Simulation summary

r2SCAN with semicore states predicts that an O atom (bonded to 1 In, 1 Ga and 1 Zn at 1.81 to 2.14 Å) in InGaZnO$_4$ (amorphous, low density, 4.75 g/cm³) (defect-free quenched configuration #8) (remark: such values missed their lab check; a learned potential made the glass) has a quadrupole coupling C_Q of ¹⁷O of 5.23 MHz.